compound	symmetry	case	method	calculated band gap [eV]
Ta$_{2}$Cr$_{3}$Co	R$\bar{3}$m	-	HSE06	0.00
CoIrPt$_{2}$Cu$_{2}$	C2/m	superlattice with 1/1 periodicity	r2SCAN	0.00
HfFeIr$_{2}$Co$_{2}$AlGa	P$\bar{4}$m2	superlattice with 1/1 periodicity	PBEsol	0.00
MgHfZr	P2$_{1}$/m	superlattice with 2/2 periodicity	HSE06	0.00